Compound & Space group & System & Functional & Remark & Result \\
\hline
TiNbWN₃ & No. 174 & neutral Ti vacancy (V_Ti), supercell of 36 atoms & DFT-HSE06 & doubtful: the average over energy may be far from the value at the Fermi level itself, and can even change the other way & density of states within about 0.4 eV of the Fermi level 0.093 states/eV per atom \\
Fe4Co3Pd & I4/mmm & - & PBEsol+DMFT & - & largest lasting moment of a d shell in the paramagnet 2.307 μB; largest instantaneous moment of a d shell 2.624 μB \\
Sr₃RhIn₃Sn₂ & No. 157 & neutral In vacancy (V_In), vs. pure elements, 27 atoms/cell & r2SCAN+SOC & doubtful: it includes the strain energy of another functional's geometry & formation energy 1.49 eV \\
PbTa₂V₂O₁₁ & No. 166 & - & DFT-HSE06 & - & formation energy -2.57 eV per atom \\
Ti2Ta2CoAl7 & Imm2 & neutral H interstitial, 24-atom cell & DFT-r2SCAN & - & density of states within about 0.4 eV of the Fermi level 0.471 states/eV per atom; spin polarisation near the Fermi level -5.74 %; net spin moment of the cell 2.502 μB; largest spin moment on one atom 1.442 μB \\
NbGe(001) surface & No. 198 & 7.6 Å slab & DFT (LDA) & - & work function 4.35 eV \\
Ca₄Mg₂Co₃Rh & No. 5 & - & DFT-PBEsol & - & energy of mixing from Ca2MgRh2 and Ca2MgCo2 in the Immm structure -1.877 meV/atom; Poisson's ratio (Hill average) 0.320; longitudinal speed of sound in a polycrystal 4.759 km/s; transverse speed of sound in a polycrystal 2.450 km/s; elastic Debye temperature 299.7 K \\
Ir₅GaAl₄ & No. 123 & neutral Al vacancy (V_Al) (site 2 of 2), vs. pure elements, 40 atoms/cell & r2SCAN+SOC & doubtful & formation energy 1.67 eV \\
Cu₃AgHg₂Si₂S₈ & No. 1 & - & PET-OMat-S (machine-learned potential) & - & shear modulus (Hill average) 24.00 GPa; Young's modulus (Hill average) 64.22 GPa; highest zone-centre vibration of the computed cell 493.4 cm⁻¹; energy of mixing from Cu2HgSiS4 and Ag2HgSiS4 in the Pmn21 structure 6.238 meV/atom; Poisson's ratio (Hill average) 0.338; longitudinal speed of sound in a polycrystal 4.365 km/s \\
Mg₂Cd₂Se₃Te(11-20) surface & No. 160 & 10.8 Å slab & r2SCAN+D3(BJ)-ATM & doubtful: it includes the strain energy of another functional's geometry & surface energy 0.47 J/m² \\
Ti₆GaSi & No. 187 & As-for-Si substitution (As_Si), substituted fraction x = 1/6 & DFT-r2SCAN & - & lattice constant a 5.657 Å; lattice constant c 4.567 Å; mean distance from the doped site to its 12 nearest neighbours 2.825 Å; change in volume per atom 0.156 % \\
HfPt₄Ni₃ & No. 12 & Al-for-Ni substitution (Al_Ni) (next to 4 Ni and 8 Pt), substituted fraction x = 1/12 & DFT-r2SCAN & - & lattice constant a 5.533 Å; lattice constant b 5.534 Å; lattice constant c 7.930 Å; mean distance from the doped site to its 12 nearest neighbours 2.698 Å; change in volume per atom 0.458 % \\
TiNbMnRu(110) surface & No. 216 & 4.3 Å slab & r2SCAN+rVV10 & doubtful & net magnetic moment 0.72 μB per atom \\
Ca₃N₂(100) surface & No. 12 & 4.9 Å slab & DFT-HSE06 & - & surface energy 0.93 J/m² \\
B₆AlInSb₆As₂ & No. 42 & - & DFT-HSE06 & doubtful & calculated band gap 0.20 eV \\
Ca₆Zn₅Sn & No. 71 & - & SG4 & - & volume 24.5 Å³ per atom \\
Fe₃O₄ & No. 227 & W-for-Fe substitution (W_Fe) (4-fold site), substituted fraction x = 1/12 & DFT-r2SCAN & - & density of states within about 0.4 eV of the Fermi level 0.399 states/eV per atom; spin polarisation near the Fermi level -99.97 %; net spin moment of the cell 48 μB; largest spin moment on one atom 3.768 μB \\
Mg₂La₃In & No. 123 & - & DFT-PBEsol & - & volume 29.8 Å³ per atom \\
Ta₅Si₃ & No. 69 & - & r2SCAN+rVV10 & - & density of states within about 0.4 eV of the Fermi level 0.333 states/eV per atom \\
Cu₂AsO₄ & No. 141 & - & DFT-HSE06 & - & density of states within about 0.4 eV of the Fermi level 0.245 states/eV per atom; spin polarisation near the Fermi level -99.71 %; largest spin moment on one atom 0.406 μB \\
La2HfZrO7 & Imma & neutral O vacancy (next to 1 Hf and 1 Zr), 44-atom cell & DD-RSH-CAM & - & calculated widest gap near the Fermi level 4.036 eV; calculated gap between filled and empty levels 2.533 eV \\
PtCoRh₄Al₆ & No. 38 & - & PET-OMat-S (machine-learned potential) & - & formation energy -0.96 eV per atom \\
RbCuTe₃ & No. 15 & - & r2SCAN+SOC & doubtful & density of states within about 0.2 eV of the Fermi level 0.278 states/eV per atom \\
Y3Rh9Sn3Si2 & P-62m & - & MS-B86bl & - & density of states within about 0.4 eV of the Fermi level 0.281 states/eV per atom \\